Calculated properties

rev-vdW-DF2 gives the reaction TiCpCl3* + H* → TiCpCl2* + HCl* on Si-terminated C49-TiSi2(021) (axes a < c < b) (remark: this method missed its lab check; only an estimate, as no saddle converged) an activation barrier with respect to the separately adsorbed reactants of 0.98 eV.
PBE0-D3(BJ)//ωB97X-D3(BJ) gives the gas-phase dissociative ionization e⁻ + TaEtCl2 → TaEtCl + Cl⁺ + 2 e⁻ (remark: not checked against measurements; a ground state's spin is unsure) a thermochemical threshold E_th(0 K) of 17.81 eV.
HSE06 gives an O vacancy close to the interface between SiO2 and the underlying Si3N4 (within a-Si3N4, 0.4 Å beyond interface 2, first shell of 2 Si) (remark: one site in one model; the glass itself may hold the carrier; this method missed its lab check; includes rebonding) a mass-weighted structural difference between the equilibrium geometries in charge states +2 and 0 of 10.8 amu^½ Å.
scalar-relativistic r2SCAN gives an isolated pair of neutral Na and W atoms (lowest electronic state found, the interaction energy over the bare nuclei's repulsion) (remark: not checked against measurements) an interatomic screening function at 0.6 Å separation of 0.0330, an interatomic screening function at 0.7 Å separation of 0.0220 and an interatomic screening function at 0.8 Å separation of 0.0154.
RPBE at r2SCAN's lattice gives interstitial H in cubic Sc2O3 (Ia-3) (charge +1, C1 symmetry, local vibrational mode: the highest of 3, mainly a stretch of O-H) (remark: rough, as the stretch pulls hard on its neighbours) an ω_harm of 2954 cm⁻¹.
vdW-DF2 predicts that COS adsorbed on Ir(111)-(2×2)-O with 0.25 ML O in fcc hollows (intact molecule, surface coverage 0.98 nm^-2) (remark: at best metastable, as a reacted form is lower in r2SCAN+rVV10) has a shortest interfacial S-Ir bond, adsorbate S to substrate Ir of 2.37 angstrom.
transition-state theory on ωB97M-V//r2SCAN+rVV10 predicts that HfCl4 adsorbed on β-Si3N4(0001) slab with coverages of 6.0 nm⁻² for Si-H and 6.0 nm⁻² for NH (slab cell with a surface area of 1.50 nm²) (remark: not checked against measurements) has an Arrhenius E_a for molecular desorption at 250 °C of 0.63 eV, a log10 of the first-order rate constant for molecular desorption in s⁻¹ at 150 °C of 8.8, a log10 of the first-order rate constant for molecular desorption in s⁻¹ at 250 °C of 10.2, a log10 of the first-order rate constant for molecular desorption in s⁻¹ at 350 °C of 11.2 and a log10 of the first-order rate constant for molecular desorption in s⁻¹ at 450 °C of 11.9.
r2SCAN+rVV10 predicts that one CO molecule in amorphous Si28B6P4O75 (BPSG, 3 B : 2 P : 14 Si) (remark: not checked against measurements; the glass is a bond-switching model) has a dissolution energy at the most favourable site (referenced to the free gas, negative for binding, 5-cell median) of -0.31 eV and a zero-point-corrected solution energy at the lowest-energy site (gas-phase reference, negative when bound, median over 5 cells) of -0.28 eV.